DFT results

With r²SCAN+rVV10, we obtain for the (0001) surface plane of thallium indium sulfide-III (remark: may be polar) a surface energy γ of 0.78 J m-2. With r2SCAN, we obtain for the (1 1 0) surface plane of CuAl2-type Ta₂Ni (spin-paired calculation) a surface energy γ of 2.96 J m-2. Calculations on the (001) surface of monoclinic RbTaO3 (space group C2/m) with r2SCAN (remark: may be polar) yield a surface energy γ of 1.04 J m-2. With r2SCAN, we obtain for the (1 0 0) surface plane of Pr₁₂Ni₆Zn (space group Im-3, No. 204) (spin-paired calculation) a surface energy γ of 1.00 J m-2. With r2SCAN, we obtain for the (1 0 1) surface plane of RePd (space group P4/mmm, No. 123) a surface energy γ of 2.06 J m-2. Calculations on the (30-31) surface plane of SrPd₃Zn₂ (space group P6/mmm, No. 191) with r2SCAN yield a surface energy γ of 1.23 J m-2. Calculations on the (2 3 1) surface plane of MnRh₄ (space group I4/m, No. 87) with r2SCAN yield a surface energy γ of 2.31 J m-2. Calculations on the (20-21) surface of LaPd5 (space group P6/mmm) with PBEsol yield a surface energy γ of 1.53 J m-2. With r2SCAN, we obtain for the (110) surface of YPd3Se4 (space group Pm-3n) a surface energy γ of 0.61 J m-2. Calculations on the (1 0 1) surface plane of potassium ammonozincate (space group P-1, No. 2) with r²SCAN+rVV10 yield a surface energy γ of 0.27 J m-2. With r2SCAN, we obtain for the (1 2 1) surface plane of Ca₂FeSbO₆ (space group P2₁/m, No. 11) a surface energy γ of 1.23 J m-2. With r2SCAN, we obtain for the (1 1 2) surface plane of ZrVO₄ (space group I4₁/a, No. 88) a surface energy γ of 1.06 J m-2. With r2SCAN, we obtain for the (1 1 2) surface plane of SrMgSn (space group Pnma, No. 62) a surface energy γ of 0.74 J m-2. With r²SCAN+U, we obtain for the (0 1 1) surface plane of Pb₂Mn₂CrO₉ (space group P-1, No. 2) a surface energy γ of 0.73 J m-2. With r²SCAN+rVV10, we obtain for the (1 0 -1) surface plane of P₂TeSe₂ (space group C2/m, No. 12) a surface energy γ of 0.28 J m-2. Calculations on the (1 0 2) surface plane of YSbTe (space group Pnma, No. 62) with r2SCAN (remark: may be polar) yield a surface energy γ of 0.57 J m-2. With r²SCAN+rVV10, we obtain for the (1 1 0) surface plane of ordered HgSe₀.₅S₀.₅ (space group P-4m2, No. 115) a surface energy γ of 0.27 J m-2. Calculations on the (1 0 0) surface plane of ThCo₂Ni₃ (space group Cmmm, No. 65) with r2SCAN yield a surface energy γ of 2.09 J m-2. With r2SCAN, we obtain for the (10-11) surface plane of ordered Hf₀.₇₅Zr₀.₂₅N (space group P6₃/mmc, No. 194) a surface energy γ of 2.23 J m-2. With r2SCAN, we obtain for the (112) surface of SrHgBr4 (space group I41/a) a surface energy γ of 0.19 J m-2. Calculations on the (100) surface of Sc2GeTe4 (space group C2/m) with r²SCAN+rVV10 (remark: may be polar) yield a surface energy γ of 0.51 J m-2. Calculations on the (0 0 1) surface plane of Cu₂HgGeSeS₃ (space group Cm, No. 8) with r2SCAN yield a surface energy γ of 0.35 J m-2. With r2SCAN, we obtain for the (021) surface of HfTiN (space group Cmmm) a surface energy γ of 2.28 J m-2. Calculations on the (1 1 0) surface plane of Al₂SeS₂ (space group I4₁md, No. 109) with r2SCAN yield a surface energy γ of 0.53 J m-2.